Relaxed structures from a DFT study of the etch step (*O)SiF3 + CH3F(g) → *OCH3 + SiF4(g) (CH3F breaking the last Si-O back bond; once the site has reacted with 1 HF) on α-quartz SiO2(0001) with 9.7 F per nm²

They can include metastable forms, forms that only their symmetry keeps from distorting, and reference structures, such as a clean host or a free molecule. Many lattices were held, and may come from another functional. Learned potentials proposed many of the starting structures, and made any amorphous part.

A slab (1 C, 12 F, 18 H, 70 O and 34 Si atoms), relaxed in r2SCAN+rVV10 with the first 56 atoms held:
135
Lattice="12.8783 0 0 -6.4392 11.153 0 0 0 25" pbc="T T F"
O 4.898 0.035 6
H 0.004 0.703 6.009
O 0.299 1.628 6
H 8.283 2.296 6.009
O 8.578 3.221 6
H 3.683 3.89 6.009
O 3.978 4.815 6
H -0.916 5.483 6.009
O -0.621 6.408 6
H 7.363 7.076 6.009
O 7.658 8.001 6
H 2.764 8.669 6.009
O 3.058 9.595 6
H -1.836 10.263 6.009
H 6.634 0.006 6.192
H 2.035 1.599 6.192
H 10.314 3.192 6.192
H 5.714 4.786 6.192
H 1.115 6.379 6.192
H -3.484 7.972 6.192
H 4.794 9.565 6.192
O 7.541 0.274 6.441
O 2.942 1.867 6.441
O -1.658 3.46 6.441
O 6.621 5.053 6.441
O 2.022 6.647 6.441
O -2.578 8.24 6.441
O 5.701 9.833 6.441
Si 4.106 0.968 7.098
Si -0.493 2.562 7.098
Si 7.786 4.155 7.098
Si 3.187 5.748 7.098
Si -1.413 7.341 7.098
Si 6.866 8.935 7.098
Si 2.267 10.528 7.098
O 9.677 0.513 7.697
O 5.077 2.107 7.697
O 0.478 3.7 7.697
O 8.757 5.293 7.697
O 4.157 6.887 7.697
O -0.442 8.48 7.697
O -5.042 10.073 7.697
O -0.869 1.538 8.291
O 7.41 3.131 8.291
O 2.81 4.724 8.291
O -1.789 6.317 8.291
O 6.49 7.911 8.291
O 1.891 9.504 8.291
O -2.709 11.097 8.291
Si 10.744 0.739 8.89
Si 6.144 2.333 8.89
Si 1.545 3.926 8.89
Si -3.054 5.519 8.89
Si 5.225 7.113 8.89
Si 0.625 8.706 8.89
Si -3.974 10.299 8.89
O 6.643 0.919 9.486
O 2.045 2.524 9.514
O 10.329 4.109 9.486
O 5.725 5.7 9.487
O 1.125 7.297 9.49
O -3.472 8.889 9.49
O 4.796 10.476 9.484
O 10.05 1.577 10.088
O 5.447 3.166 10.089
O 0.845 4.766 10.084
O 9.125 6.359 10.087
O 4.501 7.94 10.073
O -0.08 9.54 10.085
O -4.674 11.143 10.077
Si 1.717 1.474 10.706
Si 9.999 3.074 10.683
Si 5.391 4.665 10.681
Si 0.8 6.259 10.686
Si -3.817 7.858 10.688
Si 4.446 9.435 10.673
Si -0.139 11.038 10.68
O 4.832 0.163 11.283
O 0.244 1.753 11.304
O 8.525 3.342 11.28
O 3.924 4.928 11.295
O -0.67 6.522 11.299
O 7.601 8.141 11.299
O 2.962 9.712 11.252
O 7.374 0.081 11.876
O 2.8 1.649 11.897
O -1.802 3.275 11.873
O 6.475 4.856 11.865
O 1.888 6.457 11.867
O -2.727 8.043 11.874
O 5.494 9.607 11.878
Si 4.101 0.918 12.513
Si -0.491 2.565 12.491
Si 7.788 4.149 12.469
Si 3.203 5.756 12.484
Si -1.408 7.346 12.476
Si 6.869 8.999 12.476
Si 2.262 10.529 12.458
O 9.685 0.509 13.049
O -5.17 10.253 12.998
O 0.487 3.701 13.098
O 8.762 5.278 13.087
O 4.192 6.882 13.08
O -0.423 8.469 13.09
O 5.048 2.047 13.185
H -4.215 10.248 13.207
O -2.697 10.926 13.608
O -0.894 1.577 13.701
O 7.412 3.119 13.653
O 2.818 4.748 13.686
O -1.797 6.35 13.688
O 6.52 7.964 13.677
O 1.908 9.517 13.667
Si 10.776 0.67 14.224
Si 1.607 3.862 14.24
Si -3.014 5.47 14.241
Si 5.325 7.055 14.217
Si 0.716 8.608 14.219
Si 6.234 2.228 14.256
F 5.903 5.643 14.62
F 1.286 7.196 14.617
F 6.814 0.82 14.665
F 2.171 2.454 14.67
F 10.417 4.078 14.719
F 4.891 10.418 14.664
C -2.798 11.034 15.042
H -3.851 11.013 15.325
H 4.08 0.812 15.404
F 10.103 1.313 15.483
F 0.977 4.501 15.523
F 9.215 6.179 15.479
F 4.677 7.662 15.507
F 0.091 9.225 15.518
H -2.268 10.187 15.475
F 5.659 2.875 15.563

A slab (1 C, 12 F, 18 H, 70 O and 34 Si atoms), relaxed in r2SCAN+rVV10 with the first 56 atoms held:
135
Lattice="12.8783 0 0 -6.4392 11.153 0 0 0 25" pbc="T T F"
O 4.898 0.035 6
H 0.004 0.703 6.009
O 0.299 1.628 6
H 8.283 2.296 6.009
O 8.578 3.221 6
H 3.683 3.89 6.009
O 3.978 4.815 6
H -0.916 5.483 6.009
O -0.621 6.408 6
H 7.363 7.076 6.009
O 7.658 8.001 6
H 2.764 8.669 6.009
O 3.058 9.595 6
H -1.836 10.263 6.009
H 6.634 0.006 6.192
H 2.035 1.599 6.192
H 10.314 3.192 6.192
H 5.714 4.786 6.192
H 1.115 6.379 6.192
H -3.484 7.972 6.192
H 4.794 9.565 6.192
O 7.541 0.274 6.441
O 2.942 1.867 6.441
O -1.658 3.46 6.441
O 6.621 5.053 6.441
O 2.022 6.647 6.441
O -2.578 8.24 6.441
O 5.701 9.833 6.441
Si 4.106 0.968 7.098
Si -0.493 2.562 7.098
Si 7.786 4.155 7.098
Si 3.187 5.748 7.098
Si -1.413 7.341 7.098
Si 6.866 8.935 7.098
Si 2.267 10.528 7.098
O 9.677 0.513 7.697
O 5.077 2.107 7.697
O 0.478 3.7 7.697
O 8.757 5.293 7.697
O 4.157 6.887 7.697
O -0.442 8.48 7.697
O -5.042 10.073 7.697
O -0.869 1.538 8.291
O 7.41 3.131 8.291
O 2.81 4.724 8.291
O -1.789 6.317 8.291
O 6.49 7.911 8.291
O 1.891 9.504 8.291
O -2.709 11.097 8.291
Si 10.744 0.739 8.89
Si 6.144 2.333 8.89
Si 1.545 3.926 8.89
Si -3.054 5.519 8.89
Si 5.225 7.113 8.89
Si 0.625 8.706 8.89
Si -3.974 10.299 8.89
O 6.648 0.919 9.482
O 2.048 2.527 9.521
O 10.327 4.11 9.489
O 5.723 5.699 9.484
O 1.127 7.296 9.487
O -3.471 8.89 9.492
O 4.796 10.476 9.484
O 10.048 1.577 10.087
O 5.448 3.165 10.09
O 0.843 4.767 10.082
O 9.122 6.361 10.085
O 4.497 7.938 10.071
O -0.078 9.541 10.085
O -4.673 11.145 10.077
Si 1.719 1.474 10.711
Si 9.996 3.073 10.684
Si 5.388 4.665 10.679
Si 0.8 6.26 10.683
Si -3.819 7.859 10.69
Si 4.44 9.434 10.669
Si -0.136 11.04 10.677
O 2.955 9.713 11.241
O 4.835 0.17 11.271
O 0.246 1.755 11.308
O 8.523 3.341 11.283
O 3.922 4.926 11.295
O -0.67 6.526 11.294
O 7.599 8.148 11.3
O 7.372 0.082 11.877
O 2.802 1.639 11.908
O -1.805 3.273 11.874
O 6.473 4.86 11.862
O 1.886 6.458 11.866
O -2.73 8.038 11.878
O 5.482 9.601 11.88
Si 4.101 0.899 12.517
Si -0.493 2.565 12.493
Si 7.784 4.153 12.469
Si 3.201 5.756 12.483
Si -1.409 7.342 12.474
Si 6.861 9.002 12.477
Si 2.262 10.527 12.453
O 9.69 0.503 13.045
O -5.195 10.264 13.001
O 0.48 3.706 13.096
O 8.757 5.281 13.087
O 4.19 6.882 13.079
O -0.426 8.466 13.093
O 5.049 2.007 13.218
H -4.242 10.278 13.22
O -2.713 10.881 13.58
O -0.896 1.58 13.704
O 7.399 3.128 13.654
O 2.814 4.75 13.686
O -1.793 6.338 13.682
O 6.52 7.96 13.675
O 1.91 9.511 13.66
Si 10.779 0.662 14.221
Si 1.596 3.875 14.242
Si -3.02 5.476 14.241
Si 5.322 7.055 14.216
Si 0.716 8.608 14.217
Si 6.247 2.213 14.27
F 5.895 5.642 14.623
F 1.285 7.197 14.621
F 6.876 0.819 14.66
F 2.154 2.468 14.684
F 10.395 4.084 14.736
F 4.897 10.411 14.656
C -2.703 10.904 15.023
H 3.004 0.463 15.399
H -2.958 9.897 15.355
H -1.705 11.144 15.39
F 10.103 1.296 15.484
F 0.961 4.524 15.517
F 9.215 6.208 15.469
F 4.673 7.665 15.504
F 0.097 9.234 15.514
F 5.68 2.836 15.59

A slab (1 C, 12 F, 18 H, 70 O and 34 Si atoms), relaxed in r2SCAN+rVV10 with the first 56 atoms held:
135
Lattice="12.8783 0 0 -6.4392 11.153 0 0 0 25" pbc="T T F"
O 4.898 0.035 6
H 0.004 0.703 6.009
O 0.299 1.628 6
H 8.283 2.296 6.009
O 8.578 3.221 6
H 3.683 3.89 6.009
O 3.978 4.815 6
H -0.916 5.483 6.009
O -0.621 6.408 6
H 7.363 7.076 6.009
O 7.658 8.001 6
H 2.764 8.669 6.009
O 3.058 9.595 6
H -1.836 10.263 6.009
H 6.634 0.006 6.192
H 2.035 1.599 6.192
H 10.314 3.192 6.192
H 5.714 4.786 6.192
H 1.115 6.379 6.192
H -3.484 7.972 6.192
H 4.794 9.565 6.192
O 7.541 0.274 6.441
O 2.942 1.867 6.441
O -1.658 3.46 6.441
O 6.621 5.053 6.441
O 2.022 6.647 6.441
O -2.578 8.24 6.441
O 5.701 9.833 6.441
Si 4.106 0.968 7.098
Si -0.493 2.562 7.098
Si 7.786 4.155 7.098
Si 3.187 5.748 7.098
Si -1.413 7.341 7.098
Si 6.866 8.935 7.098
Si 2.267 10.528 7.098
O 9.677 0.513 7.697
O 5.077 2.107 7.697
O 0.478 3.7 7.697
O 8.757 5.293 7.697
O 4.157 6.887 7.697
O -0.442 8.48 7.697
O -5.042 10.073 7.697
O -0.869 1.538 8.291
O 7.41 3.131 8.291
O 2.81 4.724 8.291
O -1.789 6.317 8.291
O 6.49 7.911 8.291
O 1.891 9.504 8.291
O -2.709 11.097 8.291
Si 10.744 0.739 8.89
Si 6.144 2.333 8.89
Si 1.545 3.926 8.89
Si -3.054 5.519 8.89
Si 5.225 7.113 8.89
Si 0.625 8.706 8.89
Si -3.974 10.299 8.89
O 6.664 0.92 9.47
O 2.058 2.53 9.525
O 10.325 4.113 9.499
O 5.726 5.704 9.493
O 1.122 7.297 9.496
O -3.467 8.893 9.49
O 4.791 10.476 9.488
O 10.046 1.576 10.086
O 5.452 3.168 10.088
O 0.843 4.764 10.083
O 9.116 6.371 10.08
O 4.484 7.937 10.066
O -0.079 9.544 10.081
O -4.685 11.145 10.068
Si 1.726 1.47 10.708
Si 9.985 3.07 10.685
Si 5.394 4.663 10.684
Si 0.8 6.255 10.688
Si -3.802 7.868 10.695
Si 4.414 9.43 10.663
Si -0.148 11.047 10.662
O 4.816 0.199 11.217
O 2.932 9.719 11.236
O 0.243 1.758 11.291
O 8.512 3.333 11.285
O 3.925 4.922 11.296
O -0.668 6.5 11.309
O 7.625 8.191 11.323
O 7.349 0.087 11.876
O 2.772 1.611 11.934
O -1.822 3.256 11.886
O 6.479 4.868 11.866
O 1.889 6.446 11.87
O -2.706 8.032 11.869
O 5.449 9.583 11.884
Si 2.238 10.536 12.448
Si 4.118 0.902 12.502
Si -0.495 2.562 12.478
Si 7.785 4.151 12.476
Si 3.199 5.737 12.488
Si -1.397 7.337 12.483
Si 6.834 8.998 12.482
O 9.675 0.515 13.032
O -5.152 10.233 13.008
O 5.049 2.101 13.101
O 0.461 3.696 13.111
O 8.776 5.273 13.081
O 4.182 6.861 13.097
O -0.394 8.448 13.085
H -5.588 10.868 13.587
O -2.476 10.903 13.6
O -0.86 1.515 13.666
O 7.403 3.136 13.669
O 2.81 4.718 13.681
O -1.792 6.351 13.703
O 6.498 7.967 13.686
O 1.911 9.535 13.672
Si 10.763 0.669 14.203
Si 6.189 2.253 14.224
Si 1.592 3.851 14.246
Si -3.002 5.452 14.239
Si 5.313 7.044 14.231
Si 0.728 8.609 14.224
F 5.91 5.643 14.636
F 1.325 7.208 14.625
F 6.759 0.848 14.656
F 2.123 2.431 14.681
F 10.445 4.054 14.688
F 4.889 10.421 14.654
C -2.784 10.956 14.988
H -3.863 10.878 15.136
H 4.006 0.73 15.45
F 10.12 1.333 15.464
F 5.577 2.904 15.513
F 0.975 4.505 15.527
F 9.222 6.123 15.494
F 4.667 7.657 15.519
F 0.1 9.218 15.523
H -2.292 10.111 15.469

A slab (1 C, 12 F, 18 H, 70 O and 34 Si atoms), relaxed in r2SCAN+rVV10 with the first 56 atoms held:
135
Lattice="12.8783 0 0 -6.4392 11.153 0 0 0 25" pbc="T T F"
O 4.898 0.035 6
H 0.004 0.703 6.009
O 0.299 1.628 6
H 8.283 2.296 6.009
O 8.578 3.222 6
H 3.683 3.89 6.009
O 3.978 4.815 6
H -0.916 5.483 6.009
O -0.621 6.408 6
H 7.363 7.076 6.009
O 7.658 8.001 6
H 2.764 8.669 6.009
O 3.058 9.595 6
H -1.836 10.263 6.009
H 6.634 0.006 6.192
H 2.035 1.599 6.192
H 10.314 3.192 6.192
H 5.714 4.786 6.192
H 1.115 6.379 6.192
H -3.484 7.972 6.192
H 4.794 9.565 6.192
O 7.541 0.274 6.441
O 2.942 1.867 6.441
O -1.658 3.46 6.441
O 6.621 5.054 6.441
O 2.022 6.647 6.441
O -2.578 8.24 6.441
O 5.701 9.833 6.441
Si 4.106 0.968 7.098
Si -0.493 2.562 7.098
Si 7.786 4.155 7.098
Si 3.186 5.748 7.098
Si -1.413 7.342 7.098
Si 6.866 8.935 7.098
Si 2.267 10.528 7.098
O 9.677 0.514 7.697
O 5.077 2.107 7.697
O 0.478 3.7 7.697
O 8.757 5.293 7.697
O 4.157 6.887 7.697
O -0.442 8.48 7.697
O -5.042 10.073 7.697
O -0.869 1.538 8.291
O 7.41 3.131 8.291
O 2.81 4.724 8.291
O -1.789 6.317 8.291
O 6.49 7.911 8.291
O 1.891 9.504 8.291
O -2.709 11.097 8.291
Si 10.744 0.739 8.89
Si 6.144 2.333 8.89
Si 1.545 3.926 8.89
Si -3.054 5.519 8.89
Si 5.224 7.113 8.89
Si 0.625 8.706 8.89
Si -3.974 10.299 8.89
O 6.644 0.92 9.487
O 2.044 2.523 9.513
O 10.328 4.109 9.487
O 5.724 5.701 9.488
O 1.127 7.297 9.489
O -3.471 8.89 9.492
O 4.798 10.476 9.484
O 10.05 1.575 10.089
O 5.446 3.166 10.089
O 0.846 4.767 10.084
O 9.126 6.36 10.087
O 4.501 7.94 10.074
O -0.079 9.54 10.086
O -4.676 11.143 10.076
Si 1.714 1.473 10.705
Si 9.997 3.073 10.683
Si 5.39 4.664 10.682
Si 0.803 6.26 10.686
Si -3.815 7.858 10.69
Si 4.446 9.436 10.673
Si -0.138 11.038 10.681
O 4.832 0.162 11.28
O 0.241 1.754 11.304
O 8.523 3.34 11.282
O 3.924 4.925 11.297
O -0.665 6.526 11.299
O 7.603 8.142 11.303
O 2.963 9.715 11.251
O 7.373 0.08 11.878
O 2.799 1.65 11.895
O -1.806 3.275 11.875
O 6.474 4.854 11.866
O 1.891 6.457 11.867
O -2.724 8.042 11.876
O 5.495 9.607 11.878
Si 4.1 0.919 12.509
Si -0.494 2.566 12.49
Si 7.786 4.146 12.472
Si 3.203 5.753 12.486
Si -1.406 7.344 12.478
Si 6.869 9.001 12.478
Si 2.262 10.528 12.458
O -5.173 10.255 13.002
O 9.685 0.508 13.054
O 0.481 3.706 13.094
O 8.759 5.275 13.091
O 4.192 6.878 13.084
O -0.425 8.467 13.101
O 5.046 2.048 13.181
H -4.219 10.259 13.215
O -2.702 10.93 13.606
O -0.895 1.58 13.702
O 7.409 3.115 13.655
O 2.815 4.743 13.687
O -1.794 6.338 13.683
O 6.519 7.965 13.678
O 1.911 9.512 13.665
Si 10.779 0.667 14.225
Si 1.598 3.866 14.24
Si -3.022 5.479 14.246
Si 5.326 7.053 14.219
Si 0.723 8.602 14.221
Si 6.229 2.225 14.256
F 5.906 5.642 14.622
F 1.295 7.189 14.613
F 6.806 0.816 14.665
F 2.151 2.455 14.675
F 4.898 10.415 14.658
F 10.395 4.092 14.753
C -2.766 11.045 15.043
H 3.957 0.891 15.377
H -3.793 10.855 15.359
F 10.11 1.303 15.49
F 0.966 4.511 15.518
F 9.208 6.219 15.467
F 4.678 7.659 15.51
F 0.112 9.214 15.529
H -2.091 10.305 15.47
F 5.651 2.871 15.562

A slab (1 C, 12 F, 18 H, 70 O and 34 Si atoms), relaxed in r2SCAN+rVV10 with the first 56 atoms held:
135
Lattice="12.8783 0 0 -6.4392 11.153 0 0 0 25" pbc="T T F"
O 4.898 0.035 6
H 0.004 0.703 6.009
O 0.299 1.628 6
H 8.283 2.296 6.009
O 8.578 3.221 6
H 3.683 3.89 6.009
O 3.978 4.815 6
H -0.916 5.483 6.009
O -0.621 6.408 6
H 7.363 7.076 6.009
O 7.658 8.001 6
H 2.764 8.669 6.009
O 3.058 9.595 6
H -1.836 10.263 6.009
H 6.634 0.006 6.192
H 2.035 1.599 6.192
H 10.314 3.192 6.192
H 5.714 4.786 6.192
H 1.115 6.379 6.192
H -3.484 7.972 6.192
H 4.794 9.565 6.192
O 7.541 0.274 6.441
O 2.942 1.867 6.441
O -1.658 3.46 6.441
O 6.621 5.053 6.441
O 2.022 6.647 6.441
O -2.578 8.24 6.441
O 5.701 9.833 6.441
Si 4.106 0.968 7.098
Si -0.493 2.562 7.098
Si 7.786 4.155 7.098
Si 3.187 5.748 7.098
Si -1.413 7.341 7.098
Si 6.866 8.935 7.098
Si 2.267 10.528 7.098
O 9.677 0.513 7.697
O 5.077 2.107 7.697
O 0.478 3.7 7.697
O 8.757 5.293 7.697
O 4.157 6.887 7.697
O -0.442 8.48 7.697
O -5.042 10.073 7.697
O -0.869 1.538 8.291
O 7.41 3.131 8.291
O 2.81 4.724 8.291
O -1.789 6.317 8.291
O 6.49 7.911 8.291
O 1.891 9.504 8.291
O -2.709 11.097 8.291
Si 10.744 0.739 8.89
Si 6.144 2.333 8.89
Si 1.545 3.926 8.89
Si -3.054 5.519 8.89
Si 5.225 7.113 8.89
Si 0.625 8.706 8.89
Si -3.974 10.299 8.89
O 6.645 0.919 9.485
O 2.045 2.523 9.513
O 10.328 4.109 9.487
O 5.725 5.701 9.489
O 1.126 7.297 9.489
O -3.471 8.889 9.489
O 4.796 10.477 9.485
O 10.049 1.576 10.088
O 5.448 3.166 10.09
O 0.845 4.766 10.084
O 9.125 6.359 10.087
O 4.502 7.94 10.073
O -0.079 9.54 10.085
O -4.674 11.142 10.078
Si 1.715 1.473 10.705
Si 9.998 3.073 10.683
Si 5.392 4.665 10.683
Si 0.801 6.259 10.684
Si -3.816 7.858 10.688
Si 4.446 9.436 10.674
Si -0.139 11.038 10.679
O 4.831 0.164 11.277
O 0.242 1.752 11.303
O 8.525 3.34 11.283
O 3.927 4.928 11.3
O -0.669 6.523 11.295
O 7.602 8.141 11.299
O 2.963 9.713 11.254
O 7.372 0.079 11.877
O 2.798 1.649 11.897
O -1.804 3.274 11.873
O 6.478 4.856 11.867
O 1.887 6.456 11.867
O -2.726 8.043 11.874
O 5.495 9.607 11.878
Si 4.101 0.919 12.508
Si -0.493 2.564 12.489
Si 7.789 4.147 12.473
Si 3.201 5.755 12.487
Si -1.406 7.345 12.474
Si 6.868 8.996 12.477
Si 2.261 10.529 12.459
O -5.168 10.246 13.005
O 9.684 0.51 13.051
O 0.482 3.702 13.094
O 8.765 5.273 13.093
O 4.185 6.884 13.087
O -0.422 8.469 13.089
O 5.048 2.049 13.178
H -4.211 10.243 13.203
O -2.693 10.925 13.603
O -0.894 1.577 13.701
O 7.409 3.118 13.658
O 2.814 4.745 13.687
O -1.793 6.347 13.684
O 6.518 7.959 13.675
O 1.908 9.518 13.669
Si 10.777 0.668 14.224
Si 1.599 3.865 14.24
Si -3.011 5.473 14.245
Si 5.322 7.053 14.219
Si 0.715 8.608 14.219
Si 6.229 2.227 14.255
F 5.894 5.639 14.621
F 1.286 7.197 14.619
F 6.807 0.818 14.663
F 2.157 2.456 14.676
F 10.418 4.086 14.74
F 4.892 10.416 14.659
C -2.802 11.04 15.036
H -3.855 10.969 15.313
H 4.025 0.843 15.392
F 10.108 1.308 15.487
F 0.965 4.51 15.518
F 9.22 6.199 15.475
F 4.683 7.663 15.513
F 0.09 9.224 15.519
H -2.233 10.224 15.478
F 5.646 2.869 15.561
